DFT results

Crystal & Space group & Method & Remark & Enthalpy of formation [eV per atom] \\
\hline
Cd2SiGeP3Sb & P1 & HSE06 & - & -0.12 \\
CsMnBr$_{3}$ & Pm$\bar{3}$m & SCAN & doubtful: it includes the strain energy of another functional's geometry & -1.66 \\
Ag2CdSiSTe3 & Cm & MS-PBEl & - & -0.21 \\
Cu$_{3}$Mg & Pm$\bar{3}$m & HSE06 & - & -0.06 \\
Rb$_{3}$SbTe$_{4}$ & I$\bar{4}$3m & PBEsol & - & -0.62 \\
C$_{4}$H$_{9}$NS$_{3}$ & P2$_{1}$2$_{1}$2$_{1}$ & r2SCAN+D4 & - & -0.13 \\
YHfPt$_{6}$ & P4/mmm & MACE-MPA-0 (machine-learned potential) & - & -1.07 \\
YSc$_{2}$InN$_{4}$ & Cm & HSE06 & doubtful: it includes the strain energy of another functional's geometry & -1.43 \\
MgSnO$_{3}$ & P4mm & r2SCAN & - & -1.95 \\
Pt4CoAl5 & P4/mmm & PBEsol & - & -0.87 \\
ordered Sn$_{2}$SiTe$_{0.5}$Se$_{0.5}$ & P$\bar{6}$m2 & LDA & - & 0.06 \\
La10Ag8ZnCu & I4/mmm & BEEF-vdW & doubtful: it includes the strain energy of another functional's geometry & -0.27 \\
Cu$_{4}$Ag$_{3}$In$_{3}$Sn$_{2}$ & R3m & HSE06 & doubtful: it includes the strain energy of another functional's geometry & 0.07 \\
BaTa$_{7}$O$_{9}$ & P4/mmm & rSCAN & doubtful: it includes the strain energy of another functional's geometry & -2.54 \\
ordered HfSSe$_{0.5}$Te$_{0.5}$ & Pm & PET-OMAD-S (machine-learned potential) & doubtful: it includes the strain energy of another functional's geometry & -1.18 \\
Pd$_{2}$CuIn & Fm$\bar{3}$m & SevenNet-l3i5 (machine-learned potential) & - & -0.40 \\
Co$_{5}$B$_{2}$ & Cmmm & PBEsol & - & -0.14 \\
LaAlWO$_{6}$ & P312 & RPA@r2SCAN & - & -3.01 \\
LiAuBr$_{2}$ & R$\bar{3}$m & SevenNet-0 (machine-learned potential) & - & -0.92 \\
TlHgNO3Cl2 & P63/mmc & r2SCAN & - & -0.67 \\
C$_{2}$H$_{6}$Cl$_{5}$TaSe & Cmc2$_{1}$ & r2SCAN+D3(BJ) & - & -0.78 \\
Nb$_{2}$S$_{5}$ & Pnma & r2SCAN & doubtful: it includes the strain energy of another functional's geometry & -0.87 \\
C$_{18}$H$_{16}$S$_{2}$ & P2$_{1}$/c & rVV10 & - & -0.11 \\
Hf3VFe8 & R3m & PET-OMat-S (machine-learned potential) & - & -0.25 \\